Calculated properties

Sc₂TeSe (P6₃/mmc, no. 194)
functional: r2SCAN meta-GGA
resistivity from phonons at 300 K (in the basal plane): 37.20 μΩ cm
resistivity from phonons at 300 K (along c): 91.45 μΩ cm
electron-phonon coupling constant λ: 0.194
electrons' mean free path at 300 K: 8.657 nm

dicopper antimonide (Cu₂Sb) (P4/nmm, no. 129)
functional: r2SCAN meta-GGA
resistivity from phonons at 300 K (in the basal plane): 8.744 μΩ cm
resistivity from phonons at 300 K (along c): 11.14 μΩ cm
electron-phonon coupling constant λ: 0.316
electrons' mean free path at 300 K: 12.81 nm

AgAl7 (P4/mmm)
functional: r2SCAN meta-GGA
resistivity from phonons at 300 K (in the basal plane): 4.465 μΩ cm
resistivity from phonons at 300 K (along c): 5.925 μΩ cm
electron-phonon coupling constant λ: 0.457
electrons' mean free path at 300 K: 14.30 nm

ZrPd₂Zn (P6₃/mmc, no. 194)
functional: r2SCAN meta-GGA
resistivity from phonons at 300 K (in the basal plane): 21.43 μΩ cm
resistivity from phonons at 300 K (along c): 21.60 μΩ cm
electron-phonon coupling constant λ: 0.364
electrons' mean free path at 300 K: 6.615 nm

Mo₃IrCuAl₃ (P3m1, no. 156)
functional: r2SCAN meta-GGA
resistivity from phonons at 300 K (in the basal plane): 111.0 μΩ cm
resistivity from phonons at 300 K (along c): 20.20 μΩ cm
electron-phonon coupling constant λ: 0.352
electrons' mean free path at 300 K: 6.240 nm

ZrP (R3m)
functional: r2SCAN meta-GGA
remark: doubtful
resistivity from phonons at 300 K (in the basal plane): 30.83 μΩ cm
resistivity from phonons at 300 K (along c): 78.62 μΩ cm
electron-phonon coupling constant λ: 0.129
electrons' mean free path at 300 K: 12.70 nm

ZrNbRuN₃ (P6₃22, no. 182)
functional: DFT (PBEsol)
remark: doubtful
resistivity from phonons at 300 K (in the basal plane): 84.92 μΩ cm
resistivity from phonons at 300 K (along c): 81.87 μΩ cm
electron-phonon coupling constant λ: 1.286
electrons' mean free path at 300 K: 1.407 nm

ScZrAu₆ (P4/mmm, no. 123), on the lattice of ScZrRh6
functional: DFT (PBEsol)
resistivity from phonons at 300 K (in the basal plane): 43.16 μΩ cm
resistivity from phonons at 300 K (along c): 38.03 μΩ cm
electron-phonon coupling constant λ: 0.513
electrons' mean free path at 300 K: 3.292 nm

VW2 (P-3m1)
functional: r2SCAN meta-GGA
resistivity from phonons at 300 K (in the basal plane): 4.994 μΩ cm
resistivity from phonons at 300 K (along c): 4.366 μΩ cm
electron-phonon coupling constant λ: 0.189
electrons' mean free path at 300 K: 19.77 nm

HfZnNiAl (P6₃mc, no. 186)
functional: r2SCAN meta-GGA
resistivity from phonons at 300 K (in the basal plane): 54.11 μΩ cm
resistivity from phonons at 300 K (along c): 62.58 μΩ cm
electron-phonon coupling constant λ: 0.517
electrons' mean free path at 300 K: 4.196 nm

BaAgZn₂ (R3m, no. 160)
functional: r2SCAN meta-GGA
resistivity from phonons at 300 K (in the basal plane): 24.15 μΩ cm
resistivity from phonons at 300 K (along c): 131.2 μΩ cm
electron-phonon coupling constant λ: 0.709
electrons' mean free path at 300 K: 4.794 nm

zinc silicon arsenide (ZnSiAs₂) (R3m, no. 160)
functional: DFT (PBEsol)
remark: doubtful
resistivity from phonons at 300 K (in the basal plane): 60.78 μΩ cm
resistivity from phonons at 300 K (along c): 158.2 μΩ cm
electron-phonon coupling constant λ: 0.236
electrons' mean free path at 300 K: 9.276 nm

RhSn₂ (I4/mcm, no. 140)
functional: r2SCAN meta-GGA
resistivity from phonons at 300 K (in the basal plane): 15.56 μΩ cm
resistivity from phonons at 300 K (along c): 30.34 μΩ cm
electron-phonon coupling constant λ: 0.443
electrons' mean free path at 300 K: 9.243 nm

W₂RuNi (P4/mmm, no. 123)
functional: r2SCAN meta-GGA
resistivity from phonons at 300 K (in the basal plane): 13.74 μΩ cm
resistivity from phonons at 300 K (along c): 14.58 μΩ cm
electron-phonon coupling constant λ: 0.434
electrons' mean free path at 300 K: 7.735 nm

AlB2-type yttrium diboride
functional: DFT (PBEsol)
resistivity from phonons at 300 K (in the basal plane): 11.96 μΩ cm
resistivity from phonons at 300 K (along c): 14.44 μΩ cm
electron-phonon coupling constant λ: 0.375
electrons' mean free path at 300 K: 10.17 nm
measured: resistivity = 39 μΩ cm (single crystal, in the basal plane, 293 K), resistivity = 39 μΩ cm (298 K)

YAuZn₂Ge (I4mm, no. 107)
functional: r2SCAN meta-GGA
resistivity from phonons at 300 K (in the basal plane): 18.07 μΩ cm
resistivity from phonons at 300 K (along c): 38.38 μΩ cm
electron-phonon coupling constant λ: 0.381
electrons' mean free path at 300 K: 8.989 nm

CaPdPtGa₂ (I-4m2, no. 119)
functional: r2SCAN meta-GGA
resistivity from phonons at 300 K (in the basal plane): 24.32 μΩ cm
resistivity from phonons at 300 K (along c): 19.36 μΩ cm
electron-phonon coupling constant λ: 0.447
electrons' mean free path at 300 K: 7.267 nm

ScPdIn5 (P4/mmm)
functional: r2SCAN meta-GGA
resistivity from phonons at 300 K (in the basal plane): 13.87 μΩ cm
resistivity from phonons at 300 K (along c): 30.46 μΩ cm
electron-phonon coupling constant λ: 0.407
electrons' mean free path at 300 K: 9.036 nm

HfNbCu₂Si₄ (P4mm, no. 99), on the lattice of TiNbCu2Si4
functional: r2SCAN meta-GGA
resistivity from phonons at 300 K (in the basal plane): 13.79 μΩ cm
resistivity from phonons at 300 K (along c): 60.45 μΩ cm
electron-phonon coupling constant λ: 0.184
electrons' mean free path at 300 K: 18.44 nm

MgAg₃ (P6₃/mmc, no. 194)
functional: DFT (PBEsol)
resistivity from phonons at 300 K (in the basal plane): 3.623 μΩ cm
resistivity from phonons at 300 K (along c): 2.675 μΩ cm
electron-phonon coupling constant λ: 0.175
electrons' mean free path at 300 K: 32.19 nm

Ca2RuN2 (I4/mmm)
functional: DFT (PBEsol)
resistivity from phonons at 300 K (in the basal plane): 30.73 μΩ cm
resistivity from phonons at 300 K (along c): 38.97 μΩ cm
electron-phonon coupling constant λ: 0.471
electrons' mean free path at 300 K: 8.432 nm

LaTiPt₂Ge₂ (P-3m1, no. 164)
functional: DFT (PBEsol)
remark: doubtful
resistivity from phonons at 300 K (in the basal plane): 55.86 μΩ cm
resistivity from phonons at 300 K (along c): 49.31 μΩ cm
electron-phonon coupling constant λ: 0.455
electrons' mean free path at 300 K: 4.123 nm

TiO (P-62m)
functional: DFT (PBEsol)
remark: doubtful
resistivity from phonons at 300 K (in the basal plane): 23.33 μΩ cm
resistivity from phonons at 300 K (along c): 23.14 μΩ cm
electron-phonon coupling constant λ: 0.097
electrons' mean free path at 300 K: 21.67 nm
measured: TiO (NaCl type, Fm-3m): resistivity = 300 μΩ cm (300 K); TiO (phase not stated): resistivity = 300 μΩ cm (approximate value, composition within wide homogeneity range)

Sc3Ru2Si (P4/mmm), on the lattice of Sc3Ru2Ga
functional: DFT (PBEsol)
resistivity from phonons at 300 K (in the basal plane): 7.300 μΩ cm
resistivity from phonons at 300 K (along c): 20.91 μΩ cm
electron-phonon coupling constant λ: 0.206
electrons' mean free path at 300 K: 16.59 nm